Computed values

| compound | symmetry | functional | calculated Eg [eV] |
|---|---|---|---|
| CuSi2P3 | Cc | HSE06 | 1.0 |
| CaZnPCl | P63mc | HSE06 | 2.5 |